First-principles data

r2SCAN on r2SCAN+rVV10 geometries gives a surface Zr atom (bonded to 6 O, and to N of the adsorbate; 1.6 Å below the adsorbate-free surface's top heavy atom) beside intact adsorbed SiH2(NHtBu)2 on hydroxylated monoclinic ZrO2(-111), with 4.5 bridging OH per nm² (coverage 0.75 per nm²) (remark: a bond of the surface opens) an initial-state Bader charge of Zr (no core hole) of 2.63 e and a Bader atomic charge q(Zr) in the core-hole final state, hole charge counted of 2.67 e.